Compound  Space group  Case  Theory  Remark  Result  measured
Nowotny–Juza lithium zinc phosphide  -  -  PBEsol  -  ν (Hill average) 0.190; polycrystalline P-wave velocity 6.210 km s⁻¹; transverse wave speed c_T in a polycrystalline solid 3.841 km s⁻¹; Debye temperature from elastic constants 510.0 K  -
Co2Ga3Mn  P4/mmm  -3.6% biaxial strain in (110), no Poisson relaxation  PBEsol  without LO-TO splitting  highest optical phonon frequency at Γ 308 cm-1  -
Al6As2P3Sb  Cm  -  r2SCAN+D3(BJ)-ATM  -  heat of formation -0.56 eV per atom  -
Cu2HgSe4Si  I-42m  -  HISS  -  theoretical energy gap 1.51 eV  -
ordered RbCuS0.5Se0.5  Amm2  -  PBEsol  -  arithmetic mean of the Voigt and Reuss shear moduli 8.13 GPa; aggregate Young's modulus Y (VRH) 21.22 GPa; ν (Hill average) 0.304; polycrystalline P-wave velocity 2.800 km s⁻¹; transverse wave speed c_T in a polycrystalline solid 1.485 km s⁻¹  -
Cl6RbV  R-3  -  r2SCAN  -  average volume per atom 26.4 Å^3/atom  -
ordered In0.8Ga0.2As0.2P0.8  Imm2  -  PBEsol  -  heat of formation -0.22 eV per atom  -
InLaSiZn2  I4mm  fixed Mg2LaInSi cell  PBEsol  -  ρλ along the c-axis 12.87 10⁻¹⁶ Ω m²  -
ordered Ba0.5Sr0.5SnN2  I-4  -  rSCAN  -  directionally averaged hole effective mass (harmonic mean) 1.120 m_0  -
strontium metasilicate (SrSiO3)  Pm-3m  pressure: 15 GPa  HSE06+BSE  -  n at 589 nm including e–h interaction 1.981  SrSiO3 (monoclinic) at ambient pressure: refractive index = 1.599 (at 589 nm, smaller of two listed indices)
Nb3W2V  P4/mmm  -  SevenNet-0 (machine-learned potential)  -  elastic tensor component C44 23.20 GPa; ν (Hill average) 0.431; polycrystalline P-wave velocity 4.819 km s⁻¹; transverse wave speed c_T in a polycrystalline solid 1.675 km s⁻¹; Debye temperature from elastic constants 222.0 K  -
ordered Mg0.25Cd0.25Zn0.5S  Amm2  -  DD-RSH-CAM  -  theoretical smallest direct gap 3.854 eV  -
ordered BaPdSi0.5Ge2.5  Amm2  [010], [100] shear strain component = +1.2%  HISS  -  theoretical energy gap 0.00 eV  -
CPbSi8  R3m  -  GFN1-xTB (tight binding)  -  average volume per atom 21.3 Å^3/atom  -
Sn3Ge2Si3  P3m1  -  OFR2  -  theoretical energy gap 0.00 eV  -
AuIRb2  P4/mmm  -  BEEF-vdW  -  elastic tensor component C13 4.88 GPa; elastic tensor component C33 24.28 GPa; elastic tensor component C44 5.08 GPa; ν (Hill average) 0.256; polycrystalline P-wave velocity 2.073 km s⁻¹; transverse wave speed c_T in a polycrystalline solid 1.188 km s⁻¹  -